DFT results

r²SCAN+rVV10 gives a C atom (bonded to 2 O, and to O of the surface) of intact adsorbed CO2 on hydroxylated (0001) surface of wurtzite ZnO with 5.6 bridging OH groups per nm² (at a coverage of 0.92/nm²) (remark: the slab has an unscreened polarization field; a bond of the surface opens) a shortest C–O bond of 1.28 Å, a longest C–O bond length of 1.29 Å, a length of the C-O bond to the substrate of 1.32 Å and a Δz above the uppermost heavy atom of the adsorbate-free surface of 0.6 Å.